DFT results

TiSi2 (Cmcm), He migration by the interstitial mechanism, in the fastest direction, along [001] by RPBE + harmonic transition-state theory on rescaled r2SCAN geometries and vibrations (remark: not checked against measurements; the barrier within one plane is at rougher settings; most of the impurity would be trapped at vacancies, so a measured diffusivity would be lower; reaching this path from the most stable site may cost more) -> base-10 logarithm of the diffusivity D (m²/s) at 100 °C -17.2, base-10 logarithm of the diffusivity D (m²/s) at 400 °C -12.3, base-10 logarithm of the diffusivity D (m²/s) at 800 °C -10.0, activation energy for diffusion from the Arrhenius slope at 400 °C 0.83 eV, log₁₀ of the diffusivity prefactor in m²/s at 400 °C -6.1
Pt (platinum) (Fm3̄m, cubic), interstitial S diffusion by r2SCAN+rVV10 + harmonic transition-state theory on rescaled r2SCAN geometries and vibrations (remark: not checked against measurements; run without spin, though r2SCAN would give the crystal moments; the small cell strains the interstitial, raising its energy; the small cell strains the saddle, raising its energy; most of the impurity would be trapped at vacancies, so a measured diffusivity would be lower) -> base-10 logarithm of the diffusivity D (m²/s) at 100 °C -19.2, base-10 logarithm of the diffusivity D (m²/s) at 400 °C -13.5, base-10 logarithm of the diffusivity D (m²/s) at 800 °C -10.9, activation energy for diffusion from the Arrhenius slope at 400 °C 0.95 eV, log₁₀ of the diffusivity prefactor in m²/s at 400 °C -6.4
additional C atom in a-W₆₄B₂₀N₁₆, mean across supercells, quantum tunneling not included by RPBE + harmonic transition-state theory on rescaled r2SCAN geometries and vibrations (remark: not checked against measurements; a cell of the glass isn't fully settled; the settled glass's own saddles weren't calculated, which makes the barrier unsure; an unconverged hop may be higher; a site's energy may be too low, if the glass itself settled; a most stable site has a host atom moved to another place, and a lower one may have been missed; for H in metallic glasses such barriers are mostly above the measured ones; a learned potential made the glass; may be off by several orders of magnitude) -> decimal logarithm of diffusivity D in m²·s⁻¹ at T = 25 °C -49.4, decimal logarithm of diffusivity D in m²·s⁻¹ at T = 100 °C -40.8, decimal logarithm of diffusivity D in m²·s⁻¹ at T = 400 °C -25.5
additional O atom in a-Ir₄₅Ta₅₅, mean across supercells, quantum tunneling not included by r2SCAN + harmonic transition-state theory (remark: not checked against measurements; the glass itself settled at a site, which makes this unsure; a most stable site has a host atom moved to another place, and a lower one may have been missed; a site's energy may be too low, if the glass itself settled; for H in metallic glasses such barriers are mostly above the measured ones; a learned potential made the glass; may be off by several orders of magnitude) -> decimal logarithm of diffusivity D in m²·s⁻¹ at T = 25 °C -45.2, decimal logarithm of diffusivity D in m²·s⁻¹ at T = 100 °C -37.5, decimal logarithm of diffusivity D in m²·s⁻¹ at T = 400 °C -23.7